First-principles data

an isolated pair of neutral Lu and Pb atoms, lowest electronic state found, head-on collision, by centre-of-mass energy
functional: scalar-relativistic MP2
remark: not checked against measurements; lacks spin-orbit coupling, which matters here
r_min(E = 1 eV): 2.187 Å
r_min(E = 3 eV): 2.059 Å
r_min(E = 10 eV): 1.832 Å
r_min(E = 30 eV): 1.575 Å
r_min(E = 100 eV): 1.279 Å

single gas-phase pair of neutral Os and Hg atoms, lowest electronic state found, head-on collision, vs. center-of-mass energy
functional: scalar-relativistic ωB97M-V
remark: not checked against measurements
r_min(E = 300 eV): 1.027 Å
r_min(E = 1000 eV): 0.785 Å
r_min(E = 3000 eV): 0.592 Å